* Na2ZnSi2O6 (space group Fdd2), +1.5% uniaxial strain along [010]: PBE calculated minimum vertical band gap 3.852 eV
* TlReS4 (space group I41/amd), at 1 GPa: HSE06@PBE calculated minimum vertical band gap 1.714 eV
* AlInGa2As4 (space group P-4m2), -0.75% uniaxial strain along [110]: HSE06@PBE calculated minimum vertical band gap 1.072 eV
* LiInO2 (lithium indium oxide) (space group P-6m2), at 4 GPa, started as P3m1: mBJ calculated minimum vertical band gap 2.964 eV